First-principles data

DFT-r2SCAN run on Pt2CoGa [I4/mmm, No. 139] finished: real part of the dielectric function at 633 nm = 2.8, imaginary relative permittivity (2nk) at 633 nm = 23
DFT-r2SCAN run on IrCu2 [P-3m1] finished: real part of the dielectric function at 633 nm = -13, imaginary relative permittivity (2nk) at 633 nm = 28
DFT-r2SCAN run on LaMnCuGe2 [I-4m2, No. 119] finished: real part of the dielectric function at 633 nm = 5.8, imaginary relative permittivity (2nk) at 633 nm = 20
DFT-r2SCAN run on TaNb15 [Cmmm] finished: real part of the dielectric function at 633 nm = -1.8, imaginary relative permittivity (2nk) at 633 nm = 17
DFT-r2SCAN run on Cr3Fe [Cmmm] finished: real part of the dielectric function at 633 nm = 14, imaginary relative permittivity (2nk) at 633 nm = 23
DFT-r2SCAN run on BaZnGa2Sn [Imm2, No. 44] finished: real part of the dielectric function at 633 nm = 0.09, imaginary relative permittivity (2nk) at 633 nm = 23
DFT-r2SCAN run on TiNiAl2 [P4/mmm, No. 123] finished: real part of the dielectric function at 633 nm = -1.7, imaginary relative permittivity (2nk) at 633 nm = 19
DFT-r2SCAN run on Pd7Cu4Sn [P-3m1, No. 164] finished: real part of the dielectric function at 633 nm = -9.5, imaginary relative permittivity (2nk) at 633 nm = 15